Q: What does r2SCAN+rVV10 give for the (010) surface of CsPrMnTe3 (Cmcm)?
A: The surface energy σ is 0.29 J/m^2.

Task: estimate the r²SCAN result for the (21-30) surface of YPd2In (P63/mmc).
Answer: surface energy σ 1.33 J/m^2

Q: What does r²SCAN give for Zr$_{4}$AlN$_{3}$ (10$\bar{1}$3) (P6$_{3}$/mmc, No. 194)?
A: The surface energy σ is 2.08 J/m^2.

Task: estimate the r²SCAN result for the (100) surface of AgCdGaTe3 (Cm) (remark: may be polar).
Answer: surface energy σ 0.31 J/m^2